Crystal, Space group, Method, Result
Ni5Ir intermetallic, P-62m, r²SCAN, Ni 3d contribution to N(E_F) in states per eV per Ni atom 1.18; Ir 5d contribution to N(E_F) in states per eV per Ir atom 0.67
BiFeF6 (bismuth iron fluoride), R-3, r2SCAN+U, magnetization M 0.00 μB/atom
PbCeAg2Cl8 (lead cerium silver chloride), P2/m, HSE, calculated bandgap energy 1.15 eV
C8H21O4PS, P-1, r2SCAN+rVV10, energy above the hull (EAH) 115 meV/atom; cohesive energy of the solid 4.10 eV per atom; D_calc 1.40 g/cm3